Task: estimate the HISS + transition-state theory with a kT/h prefactor result for V_O defect in the interface region of a-HfO2 on a-InGaZn4O7 (0.6 Å into the amorphous InGaZn4O7 from interface 1, total charge +2, reaction: H in the O vacancy + H on a nearby anion → the vacancy + H2) (remark: one path at one site in one model; not checked against measurements).
Answer: log10(k_forward [s⁻¹]), ZPE included, at 125 °C 3.4 and log10(k_forward [s⁻¹]), ZPE included, at 400 °C 7.5

Task: estimate the RPBE + transition-state theory with a kT/h prefactor result for a regular Si-N bond near the interface of Si3N4 on the polar faces of GaN (1.1 Å into the amorphous Si3N4 from interface 2, the N face, (000-1), of GaN against Si3N4, total charge 0, reaction: Si-N + H2O → Si-OH + H-N) (remark: one path at one site in one model; the bonds that change differ from those named; an end point may not be fully relaxed; may include a change elsewhere in the stack; more than one step, with one saddle converged; not checked against measurements).
Answer: log10(k_forward [s⁻¹]), ZPE included, at 125 °C -8.4 and log10(k_forward [s⁻¹]), ZPE included, at 400 °C 0.5

Q: What does r2SCAN + transition-state theory with a kT/h prefactor give for an O vacancy near the interface of La-doped HfO2/SiO2 on Si(001) (1.8 Å into the amorphous HfO2 from interface 2, the first interface of SiO2 with HfO2, total charge +1, reaction: H in the O vacancy → the vacancy + H on a nearby anion) (remark: one path at one site in one model; not checked against measurements)?
A: The log10(k_forward [s⁻¹]), ZPE included, at 125 °C is -27.1 and the log10(k_forward [s⁻¹]), ZPE included, at 400 °C is -10.5.

Task: estimate the HISS + transition-state theory with a kT/h prefactor result for V_O defect in the interface region of a-HfO2 on a-In3GaZn2O8 (1.2 Å into the amorphous HfO2 from interface 2, total charge +2, reaction: H in the O vacancy + H on a nearby anion → the vacancy + H2) (remark: one path at one site in one model; an end point may not be fully relaxed; may include a change elsewhere in the stack; the reactants have a lower arrangement; not checked against measurements).
Answer: log10(k_forward [s⁻¹]), ZPE included, at 125 °C 4.4 and log10(k_forward [s⁻¹]), ZPE included, at 400 °C 8.1

Task: estimate the HISS + transition-state theory with a kT/h prefactor result for an O vacancy near the interface of the (001) face of monoclinic HfO2 on amorphous SiO2 (2.5 Å into the monoclinic HfO2 from interface 1, total charge +1, reaction: H in the O vacancy → the vacancy + H on a nearby anion) (remark: one path at one site in one model; not checked against measurements).
Answer: log10(k_forward [s⁻¹]), ZPE included, at 125 °C -28.4, log10(k_forward [s⁻¹]), ZPE included, at 400 °C -11.3, log10 of the ZPE-corrected reverse rate constant in s⁻¹ at 125 °C 1.9 and log10 of the ZPE-corrected reverse rate constant in s⁻¹ at 400 °C 6.6

Q: What does r2SCAN+rVV10 + transition-state theory with a kT/h prefactor give for a Si dangling bond (backed by three O) near the interface of SiO2 on the polar faces of 4H-SiC (4.6 Å into the amorphous SiO2 from interface 1, the Si face, (0001), of 4H-SiC against SiO2, total charge 0, reaction: Si-Cl + H2O → Si-OH + HCl) (remark: one path at one site in one model; an end point may not be fully relaxed; a higher saddle may be missing; not checked against measurements)?
A: The log10(k_forward [s⁻¹]), ZPE included, at 125 °C is -3.9 and the log10(k_forward [s⁻¹]), ZPE included, at 400 °C is 3.2.

Q: What does r2SCAN+rVV10 + transition-state theory with a kT/h prefactor give for a near-interfacial regular Si-O bond in model 2 of the amorphous SiO2/InGaZnO4 stack, both layers being amorphous (2.1 Å into the amorphous SiO2 from interface 1, total charge 0, reaction: Si-O + HCl → Si-Cl + H-O) (remark: one path at one site in one model; may include a change elsewhere in the stack; not checked against measurements)?
A: The log10(k_forward [s⁻¹]), ZPE included, at 125 °C is -7.3, the log10(k_forward [s⁻¹]), ZPE included, at 400 °C is 1.2, the log10 of the ZPE-corrected reverse rate constant in s⁻¹ at 125 °C is 10.0 and the log10 of the ZPE-corrected reverse rate constant in s⁻¹ at 400 °C is 11.4.

Q: What does HSE06 + transition-state theory with a kT/h prefactor give for a threefold-coordinated Ga atom with one dangling bond and three N neighbours, near the interface between Si3N4 and the polar faces of Al0.25Ga0.75N (0.6 Å into the Al0.25Ga0.75N from interface 1, the metal face, (0001), of Al0.25Ga0.75N against Si3N4, total charge 0, reaction: Ga-H + H′2 → Ga-H′ + HH′) (remark: one path at one site in one model; the bonds that change differ from those named; not checked against measurements)?
A: The log10(k_forward [s⁻¹]), ZPE included, at 125 °C is 1.2, the log10(k_forward [s⁻¹]), ZPE included, at 400 °C is 6.2, the log10 of the ZPE-corrected reverse rate constant in s⁻¹ at 125 °C is 1.2 and the log10 of the ZPE-corrected reverse rate constant in s⁻¹ at 400 °C is 6.2.

Q: What does r2SCAN + transition-state theory with a kT/h prefactor give for a near-interface Si dangling bond with two O and one Si back-bonds at SiO2 on Si(110) (1.4 Å into the amorphous SiO2 from interface 1, total charge +1, reaction: Si-H + H in a bond of the channel → bare Si + H2) (remark: one path at one site in one model; the same calculation in HSE06 missed its lab check)?
A: The log10(k_forward [s⁻¹]), ZPE included, at 125 °C is -3.2, the log10(k_forward [s⁻¹]), ZPE included, at 400 °C is 3.6, the log10 of the ZPE-corrected reverse rate constant in s⁻¹ at 125 °C is -0.7 and the log10 of the ZPE-corrected reverse rate constant in s⁻¹ at 400 °C is 5.1.

Q: What does HISS + transition-state theory with a kT/h prefactor give for V_O defect in the interface region of a-HfO2 on a-InGa3Zn2O8 (6.3 Å into the amorphous InGa3Zn2O8 from interface 2, total charge +1, reaction: H in the O vacancy → the vacancy + H on a nearby anion) (remark: one path at one site in one model; not checked against measurements)?
A: The log10(k_forward [s⁻¹]), ZPE included, at 125 °C is -6.0, the log10(k_forward [s⁻¹]), ZPE included, at 400 °C is 2.0, the log10 of the ZPE-corrected reverse rate constant in s⁻¹ at 125 °C is -11.2 and the log10 of the ZPE-corrected reverse rate constant in s⁻¹ at 400 °C is -1.1.

Task: estimate the r2SCAN+rVV10 + transition-state theory with a kT/h prefactor result for a Si dangling bond (backed by two Si and one O) near the interface of Hf0.5Zr0.5O2/SiO2 on Si(001) (0.6 Å into the Si from interface 1, the upper (001) face of Si against SiO2, total charge 0, reaction: Si• + H2 → Si-H + H) (remark: one path at one site in one model; the released atom ends up bonded, not free; the same calculation in HSE06 missed its lab check).
Answer: log10(k_forward [s⁻¹]), ZPE included, at 125 °C 3.8, log10(k_forward [s⁻¹]), ZPE included, at 400 °C 7.7, log10 of the ZPE-corrected reverse rate constant in s⁻¹ at 125 °C 6.2 and log10 of the ZPE-corrected reverse rate constant in s⁻¹ at 400 °C 9.2

Task: estimate the LC-ωPBE + transition-state theory with a kT/h prefactor result for a threefold-coordinated Si atom with one dangling bond and three O neighbours, near the interface between SiO2 and Si0.5Ge0.5(001) strained to the Si lattice (3.6 Å into the amorphous SiO2 from interface 2, total charge 0, reaction: Si• + HF → Si-F + H) (remark: one path at one site in one model; the released atom ends up bonded, not free; not checked against measurements).
Answer: log10(k_forward [s⁻¹]), ZPE included, at 125 °C 1.4 and log10(k_forward [s⁻¹]), ZPE included, at 400 °C 6.3